compound  symmetry  system  functional  result
MoO2  Fd-3m  (001) surface, 6.1 Å film  r2SCAN  mean distance to the nearest neighbour 1.957 Å; distance between the film's outermost nuclei 4.325 Å; shortest distance between two atoms 1.900 Å
HfTiSi2(010) surface  Pmc2_1  film thickness 10.2 Å  PBEsol  mean distance to the nearest neighbour 2.496 Å; distance between the film's outermost nuclei 9.259 Å; shortest distance between two atoms 2.372 Å
fluorite-type NiSi2(111) surface  -  film thickness 6.3 Å  PBE  mean distance to the nearest neighbour 2.328 Å; distance between the film's outermost nuclei 4.436 Å; shortest distance between two atoms 2.327 Å
zircon-type LuVO4(110) surface  -  film thickness 7.4 Å  PBEsol  mean distance to the nearest neighbour 1.791 Å; distance between the film's outermost nuclei 6.861 Å; shortest distance between two atoms 1.703 Å
AgGaBr4  C2/m  2D slab, thickness 1 layer  PBE+D3(BJ)  mean distance to the nearest neighbour 2.597 Å; height between the outermost atoms 3.029 Å; lattice constant a 3.821 Å; lattice constant b 6.941 Å
TaWGe2Si2  -  (100) film, about 8 Å thick (on the ordered crystal's own axes), with Zr for the outermost Ge  PBE  mean distance to the nearest neighbour 2.674 Å; height between the outermost atoms 7.316 Å; distance from a replaced site to the nearest atom of the rest of the film 2.758 Å
AlB2N3  P3m1  (11-20) surface, 6.9 Å film  PBEsol  mean distance to the nearest neighbour 1.562 Å; distance between the film's outermost nuclei 6.016 Å; shortest distance between two atoms 1.441 Å
Mo(001) surface  -  film thickness 11.1 Å  PBE  mean distance to the nearest neighbour 2.675 Å; distance between the film's outermost nuclei 9.159 Å; shortest distance between two atoms 2.632 Å
thortveitite-type In2Si2O7(110) surface  -  film thickness 5.1 Å  LDA  mean distance to the nearest neighbour 1.713 Å; distance between the film's outermost nuclei 4.161 Å; shortest distance between two atoms 1.629 Å
Sc2GaAlN4(110) surface  P4/mmm  film thickness 4.3 Å  PBEsol  mean distance to the nearest neighbour 2.045 Å; distance between the film's outermost nuclei 2.226 Å; shortest distance between two atoms 1.942 Å
AuAlTe2(11-20) surface  R3m  film thickness 8.9 Å  PBEsol  mean distance to the nearest neighbour 2.602 Å; distance between the film's outermost nuclei 8.179 Å; shortest distance between two atoms 2.571 Å
SnSSe  C2/m  2D slab, 2-layer slab  r2SCAN+D3(BJ)  mean distance to the nearest neighbour 2.614 Å; height between the outermost atoms 9.319 Å; mean spacing of the layers 6.115 Å
CoAl(11-20) surface  R-3m  film thickness 6.7 Å  PBEsol  mean distance to the nearest neighbour 2.415 Å; distance between the film's outermost nuclei 5.524 Å; shortest distance between two atoms 2.334 Å
zinc-blende AlAs  F-43m  (110) surface, 8.1 Å film  PBE  mean distance to the nearest neighbour 2.458 Å; distance between the film's outermost nuclei 6.571 Å; shortest distance between two atoms 2.448 Å
CaCuAlSb2(11-20) surface  P3m1  film thickness 8.8 Å  PBEsol  mean distance to the nearest neighbour 2.689 Å; distance between the film's outermost nuclei 7.258 Å; shortest distance between two atoms 2.522 Å
Ti4Al2CN(10-10) surface  P-3m1  film thickness 7.9 Å  PBE  mean distance to the nearest neighbour 2.229 Å; distance between the film's outermost nuclei 6.968 Å; shortest distance between two atoms 2.030 Å